monoclinic MoPdSe4 [P21/c]
functional: SevenNet-l3i5 (machine-learned potential)
remark: doubtful: the cell and its end members may not have kept one structure
excess enthalpy over a mechanical mixture of Pa-3 PdSe2 and Pa-3 MoSe2: -22.46 meV atom⁻¹